Calculated properties

## Ti₂VGa in Ama2
r2SCAN meta-GGA results
shear elastic modulus: 65.4 GPa
E-modulus: 166 GPa
Poisson's ratio (μ): 0.27
ρ: 5.78 g/cm³
bulk modulus under hydrostatic loading: 122 GPa
elastic anisotropy index Aᵁ: 0.06

## Co2Ni6Pt in C2/m
r2SCAN meta-GGA results
single-crystal elastic constant C46: -1.6 GPa

## Y(HSeO3)(SeO3)·2H2O in P212121
HSE06 hybrid DFT results
calculated E_gap: 6.14 eV

## Sr(ClO₄)₂·4H₂O in P1̄
r2SCAN+rVV10 results
density-of-states mass m_d* for holes: 14 m0
effective valence band density of states (300 K): 1.3e+21 cm⁻³
valence-band separation E_v1 − E_v2: 0.00 eV

## Ir₄ZnAl₃ in R3̄m
r2SCAN meta-GGA results
mean Ir Bader volume: 21.4 Å3
mean Zn Bader volume: 9.3 Å3
mean Al Bader volume: 4.2 Å3

## SrMgZnSn2 in P4/nmm
r2SCAN meta-GGA results
avg. Bader charge (Sr): 1.41 e
avg. Bader charge (Mg): 1.47 e
avg. Bader charge (Zn): -0.16 e
avg. Bader charge (Sn): -1.36 e

## Rb₂Cr₂O(AsO₄)₂ in Pnma
r2SCAN+U results
magnetization M: 0.10 μ_B/atom

## SrSc₂Pd₃ in P4/mmm
r2SCAN meta-GGA results
CIE 1976 lightness: 76
a* value: 4
b* (CIELAB color): 16
chroma (C*_ab): 16

## Zr₆FeNi in Amm2
r2SCAN meta-GGA results
single-crystal elastic constant C11: 137 GPa
single-crystal elastic constant C12: 84.8 GPa
single-crystal elastic constant C13: 91.3 GPa
single-crystal elastic constant C22: 159 GPa
single-crystal elastic constant C23: 58.3 GPa
single-crystal elastic constant C33: 138 GPa

## Y₃AuIn₂ in P4/mmm
r2SCAN meta-GGA results
calculated E_gap: 0.00 eV

## Al₄SiO₈ in C2/m
r2SCAN meta-GGA results
∂E_g/∂p: 43.8 meV/GPa
calculated derivative of the band gap with respect to ln V: -8.56 eV
calculated direct-gap volume deformation potential a_V: -8.74 eV
bulk modulus under hydrostatic loading: 195 GPa
experimental value: Al4SiO8 (mullite, Pbam): bulk modulus = 167.5 GPa (single crystal, 298 K, derived from single-crystal elastic constants, resonant ultrasound spectroscopy)

## La₅Al₂Sn in I4/mcm
r2SCAN meta-GGA results
total spin magnetic moment with spin-orbit coupling: 0.16 μB per formula unit

## Dy2CdGe2 in P4/mbm
r2SCAN meta-GGA results
absorptive part ε_2 of the interband dielectric function averaged from 800 to 2500 nm: 20

## CoCr3(PO4)4 in Pm
r2SCAN+U results
electric field gradient V_zz at Co: 11.9 ×10²¹ V/m²
Co-site field-gradient asymmetry parameter: 0.12
Co quadrupolar coupling constant C_Q (absolute value): 121 MHz
highest nuclear quadrupole resonance frequency of cobalt: 25.8 MHz

## CsBaFe₃F₁₂ in C2/c
r2SCAN+U results
splitting between the top valence band and the next same-spin band: 0.00 eV

## MgCuSn in P-62m
r2SCAN meta-GGA results
ρλ product along the least favorable axis: 19.3 ×10⁻¹⁶ Ω m²

## Pb₃UO₆ in Pnma
r2SCAN meta-GGA results
valence-band separation E_v1 − E_v2: 0.00 eV

## Tm₃Cu₄Sn₄ in Immm
r2SCAN meta-GGA results
thulium 5d occupation number per atom: 2.2
centre of gravity of the occupied Tm 5d states with respect to the Fermi energy: -2.54 eV
copper 3d occupation number per atom: 9.7
centre of gravity of the occupied Cu 3d states with respect to the Fermi energy: -3.29 eV
tin 5s occupation number per atom: 1.3
centre of gravity of the occupied Sn 5s states with respect to the Fermi energy: -8.05 eV

## CaLa2AlN in P4/mmm
r2SCAN+rVV10 results
volume-normalized absorption cross section of a small nanosphere in water (400–700 nm): 20 μm²/μm³
volume-normalized absorption cross section of a small nanosphere in water (700–1350 nm): 5.8 μm²/μm³

## Sr₂Au₂Bi in P4/mbm
r2SCAN+rVV10 results
optical reflectivity R at 450 nm: 42 %
optical reflectivity R at 550 nm: 56 %
optical reflectivity R at 633 nm: 60 %
optical reflectivity R at 650 nm: 61 %

## BaRhIr₂Ga₄ in R3̄m
r2SCAN meta-GGA results
imaginary part of the interband dielectric function at 3 eV: 11
imaginary part of the interband dielectric function at 5 eV: 5.6

## RbSF₅ in Pnma
r2SCAN shifted to the HSE06 gap results
E_onset (direct absorption, α = 1/μm): 6.66 eV
calculated optical absorption onset relative to E_g: 0.10 eV
E_onset (direct absorption, α = 10/μm): 7.06 eV
direct absorption coefficient at 589 nm: 0.00 per μm
ideal solar cell efficiency for a 0.5 μm thick absorber with direct absorption only: 0.0 %

## NaTa₂Si₂O₈(PO₄) in Cc
r2SCAN meta-GGA results
mean Na Bader volume: 9.8 Å3
mean Ta Bader volume: 8.9 Å3
mean Si Bader volume: 2.8 Å3
mean P Bader volume: 2.8 Å3
mean O Bader volume: 17.0 Å3

## CaRu₂GeSi in I4mm
r2SCAN meta-GGA results
electronic DOS at the Fermi energy: 0.33 per eV per atom